Computed values

Within rMS-RPBEl, the (010) facet of RbGaP (#12) (9.9 Å slab) is found to have an electron affinity χ of 1.44 eV.
A neutral Se vacancy (site 5 of 5) in Zn7S2Se5 (Cm) (42-atom cell) was studied in DFT (r2SCAN), where its mean radial shift ⟨Δr⟩ of the defect's first neighbours (negative if inward) equals -0.334 Å and its max. displacement of host atoms equals 0.649 Å.
The Li$_{Pd}$ defect in TaPd (#129) (1 out of 16) was studied in DFT-PBEsol, where its ΔE$_{sub}$ equals 1.40 eV.
Within DFT (r2SCAN), the (10-10) facet of α-CuGaO$_2$ (6.0 Å slab) is found to have a γ$_{surf}$ of 1.83 J/m².
Within hybrid DFT (HSE06), the V$_{Pd}$ (q = 0) defect (site 3 of 3) in Pd$_5$CuIn$_2$ (#55) (32 atoms per supercell) is found to have a D(E) averaged from about 0.4 eV below to about 0.4 eV above E$_F$ of 0.242 states/eV per atom.
Within hybrid DFT (HSE06), the Al$_{Ge}$ defect (next to 2 S and 4 Se) in a sheet of ordered Sn$_{0.5}$Ge$_{0.5}$S$_{0.75}$Se$_{1.25}$ (1 out of 4) (remark: doubtful) is found to have a WF of 6.67 eV.
Within HISS+SOC, a (101) slab of RhAuIn$_4$ (~7 Å slab cut parallel to {111} of the cubic parent structure, with Ga occupying the outermost In sites) is found to have a calculated energy gap of 0.00 eV.
Within vdW-DF-cx, a (11-20) film of NiSnBi (about 8 Å thick (on the ordered crystal's own axes), with In for the outermost Sn) is found to have a WF of 4.25 eV.
Within HISS, BaCo$_2$B$_2$ (#139) is found to have a D(E) averaged from about 0.4 eV below to about 0.4 eV above E$_F$ of 0.211 states/eV per atom.
The (010) surface of CaH2F4 (Fddd) (10.1 Å film) was studied in hybrid DFT (HSE06), where its electron affinity χ equals 1.13 eV.
The (100) facet of ordered AlP$_{0.25}$As$_{0.5}$Sb$_{0.25}$ (#121) (14.4 Å slab) was studied in PBEsol+D3(BJ), where its electron affinity χ equals 4.77 eV.
The (110) facet of ordered Mg$_{0.5}$Zn$_{0.5}$Pd (#123) (6.2 Å slab) was studied in DFT (r2SCAN), where its γ$_{surf}$ equals 1.33 J/m².